Compound; Case; Theory; Remark; Result
bare TiN(100); one impact of a neutral 25 eV Xe atom, incident along the normal, aimed at a point 0.1 Å from the highest Ti atom, on a line that passes 0.10 Å from Ti 0.2 Å below the top and 0.10 Å from N 2.2 Å below the top, slab at 0 K, depths below the host's highest atom, negative above it; r2SCAN molecular dynamics; one trajectory, not a mean; "E_kin,slab(t = 61.8 fs) 9.23 eV; E_kin,slab(t = 102.6 fs) 5.87 eV; E_kin,slab(t = 157.2 fs) 8.55 eV; E_kin,slab(t = 177 fs) 8.15 eV; E_kin,slab(t = 196.6 fs) 6.25 eV; E_kin,slab(t = 234.9 fs) 5.26 eV"
reconstructed F-terminated a-Al2O3 surface; one impact of a neutral 25 eV Ar atom, incident along the normal, on a line that passes 0.41 Å from Al 1.6 Å below the top and 1.94 Å from O 0.8 Å below the top, slab at 0 K, depths below the host's highest atom, negative above it; r2SCAN molecular dynamics; "one trajectory, not a mean; a learned potential made the glass"; "E_kin,slab(t = 55.7 fs) 11.29 eV; E_kin,slab(t = 80.2 fs) 9.49 eV; E_kin,slab(t = 103.1 fs) 7.58 eV; E_kin,slab(t = 126.6 fs) 8.11 eV; E_kin,slab(t = 174.5 fs) 7.90 eV; E_kin,slab(t = 198.5 fs) 7.97 eV"
reconstructed β-Si3N4(0001) surface, free of adsorbates; one impact of a neutral 25 eV N atom, incident along the normal, on a line that passes 1.78 Å from N 0.8 Å below the top and 0.46 Å from Si 1.9 Å below the top, slab at 0 K, depths below the host's highest atom, negative above it; r2SCAN molecular dynamics; one trajectory, not a mean; "E_kin,slab(t = 0.5 fs) 0.00 eV; E_kin,slab(t = 3.9 fs) 0.00 eV; E_kin,slab(t = 7.3 fs) 0.01 eV; E_kin,slab(t = 10.7 fs) 0.05 eV; E_kin,slab(t = 14.8 fs) 1.86 eV; E_kin,slab(t = 15.3 fs) 3.45 eV"
initially bare Si(100), with buckled dimers (p(2×2)), after adding 13.5 F per nm²; one impact of a neutral 25 eV H atom, incident along the normal, on a line that passes 0.72 Å from F 1.0 Å above the top and 1.81 Å from Si 0.2 Å below the top, slab at 0 K, depths below the host's highest atom, negative above it; r2SCAN molecular dynamics; one trajectory, not a mean; "E_kin,slab(t = 5.7 fs) 0.09 eV; E_kin,slab(t = 6.6 fs) 0.11 eV; E_kin,slab(t = 12.5 fs) 0.53 eV; E_kin,slab(t = 15.4 fs) 1.44 eV; E_kin,slab(t = 25.3 fs) 1.44 eV; E_kin,slab(t = 34.7 fs) 1.69 eV"